Simulation summary

Calculations on an In atom (with a share of the trapped electrons; neighbours O at 2.14, 2.21, 2.22 and 2.56 Å; nearest metal Ga at 2.65 Å; 1.84 Å from the defect) at an O vacancy (charge 0; the missing O was bonded to 2 In and 1 Ga; nearest metals Ga at 1.8 Å, In at 1.8 Å, In at 2.7 Å, Ga at 2.9 Å and Zn at 3.3 Å) in a-InGaZnO₄ (low density, 5.53 g/cc) with DFT-r2SCAN (remark: such values missed their lab check, which had only other elements; a learned potential made the glass) yield a ¹¹⁵In nuclear quadrupole coupling constant (C_Q) of -392 MHz and a quadrupolar asymmetry of 0.35.